Calculated properties

| formula | space group | system | theory | remark | result |
|---|---|---|---|---|---|
| self-trapped holes (a peroxide at charge +2) in amorphous In-Ga-Zn oxide (In:Ga:Zn = 3:1:2) | - | on atoms within a few Å of an O site at the top of the valence band, originally bonded to Zn at 1.96 Å, In at 2.05 Å, In at 2.07 Å | r2SCAN meta-GGA | a learned potential made the glass; not checked against measurements, and a related check on crystals missed; a single hole may be bound too weakly; one site in one model; the holes would rather be in the valence band | effective electron correlation energy (U) -0.09 eV |
| H2O adsorbate on Mo3Si(110), Si-terminated | - | - | rev-vdW-DF2 | this method missed its lab check on binding energies | harmonic free energy of adsorption at 10 Pa and 200 °C 0.53 eV; harmonic free energy of adsorption at 10 Pa and 300 °C 0.75 eV; harmonic free energy of adsorption at 10 Pa and 400 °C 0.96 eV |
| OH adsorbed on Cu(111) | - | - | RPBE//rev-vdW-DF2 | the same calculation in rev-vdW-DF2 missed its lab check | reaction energy of formation from gaseous H2O and gaseous H2 0.44 eV |
| the gas-phase dissociative ionization e⁻ + TeO(OH)2 → Te(OH)2 + O⁺ + 2 e⁻ | - | - | PBE0-D3(BJ)//ωB97X-D3(BJ) | not checked against measurements | 0 K thermochemical limit for the reaction 17.88 eV |
| wet-etch step in which OH⁻(aq) breaks the Si-Si bond of SiH(GeH3)(SiH3)-SiH3 (cluster model of SiGe) | - | with 3 extra explicit water molecules and 1 M etchant, via an associative route | ωB97M-V/SMD//B3LYP-D4 | this method missed its lab check | ΔE_el(separated reactants → product complex) -117.4 kJ mol⁻¹ |
| CH3Br adsorbed on Mo(321) | - | - | r²SCAN+rVV10//rev-vdW-DF2 | the same calculation in rev-vdW-DF2 missed its lab check | adsorption energy (negative values indicate binding) -1.17 eV; formation energy w.r.t. CH4(g) + HBr(g) + H2(g) -0.33 eV |
| rutile cell of 12 TiO2 formula units with 2 Ti replaced with Al and 1 O atom removed | - | lowest arrangement found, stress-free, space group Pm, the ideal rutile cell's axes a ≤ b, single domain at 0 K and fixed strain | r²SCAN+rVV10 with PBEsol's Born charges and ε∞ | this method missed its lab check; the cell is polar, so this may be a frozen ferroelectric's response; undoped rutile TiO2 comes out much too soft | minimum eigenvalue of the total (electronic + ionic) dielectric tensor 59.5; intermediate principal value of the static permittivity tensor 90.4; largest principal component of the total (electronic + ionic) static dielectric tensor 238 |
| TS2 for aqueous B–N hydrolysis of B(OH)2-NHSiH3 (SiBN cluster model) by H2O | - | 3 further explicit waters, in pure water, associative path; at this point: 3 H transfers | ωB97M-V/SMD//B3LYP-D4 | - | Wiberg bond order between the central B and the leaving N 0.74; central B atomic charge (IAO) 0.84 e; intrinsic atomic orbital (IAO) charge of the departing nitrogen -1.00 e |
| monoclinic HfO2 | P2_1/c, no. 14 | interstitial Mo (Mo_i), minimum-energy geometry along the jump path | DFT (PBEsol) | a rival form or path lies close; the supercell may bias an open shell's anisotropy; not checked against measurements | lowest principal value of the force dipole tensor at defect charge q = +2, Fermi level at the top of the valence band (positive when it dilates the crystal) -5.1 eV; median eigenvalue of P_ij for q = +2 and E_F = E_v (positive = lattice expansion) 12.5 eV; highest principal component of the elastic dipole tensor, P_max (charge state +2, Fermi level at the valence band maximum, positive for expansion of the host) 20.6 eV |
| dipolar dissociation (DD) channel e⁻ + TaF(OH) → [OH]⁻ + [TaF]⁺ + e⁻ (gas phase) | - | - | PBE0-D3(BJ)//ωB97X-D3(BJ) | not checked against measurements; a ground state's spin is unsure | 0 K thermochemical limit for the reaction 11.47 eV |
| bare Ru(0001) | - | Cl atom (bonded to Nb) of intact adsorbed NbCl5, coverage 0.99 per nm² | r²SCAN on r²SCAN+rVV10 geometries | - | net Bader charge of the chlorine atom in the ground state -0.57 e |
| scandium-doped ZrO2, monoclinic P21/c polymorph, 6.25% cation-site substitution, 1.56% of O sites vacant as compensation | - | stress-free, Zr30Sc2O63 SQS supercell, one configuration | DFT (PBEsol) | - | tr(ε^S)/3 (static, relative) 20.2; minimum principal value of the static relative permittivity tensor at fixed strain 17.0; intermediate principal low-frequency dielectric constant at constant strain, ionic plus electronic 21.0; largest principal static dielectric constant at fixed strain 22.6 |